Calculated properties

ωB97M-V/SMD//B3LYP-D4 gives the reaction intermediate for cleavage of the Al–N bond in AlCl2(H2O)-NHAl(OH)2(H2O) (AlN cluster model) by HCl in aqueous solution (3 further explicit waters, etchant at 1 mol/L, its parts already together, a path on which the metal first binds the new group; at this point: with the bond whole and a new group other than water on the metal) a Al-N Wiberg bond order (bond to the leaving group) of 0.44, an intrinsic atomic orbital charge on the central Al of 1.09 e and an intrinsic atomic orbital charge on the leaving N of -1.03 e.
ωB97M-V/SMD//B3LYP-D4 gives the intermediate in the aqueous cleavage of the Al-N bond of AlF2(H2O)-NHAl(OH)2(H2O) (a cluster model of AlN) by HF (3 further explicit waters, etchant at 1 mol/L, a path on which the metal first binds the new group; at this point: with the bond whole and a new group other than water on the metal) a Al-N Wiberg bond order (bond to the leaving group) of 0.40, an intrinsic atomic orbital charge on the central Al of 1.50 e and an intrinsic atomic orbital charge on the leaving N of -1.03 e.